{"formula": "VMo3(010) surface", "sg": "#65", "case": "t_film = 6.6 Å", "xc": "DFT-PBEsol", "E_vac − E_F [eV]": 4.83}
{"formula": "BaSr2Cl6", "sg": "#174", "xc": "PBE+D4", "E_f [eV atom⁻¹]": -2.72}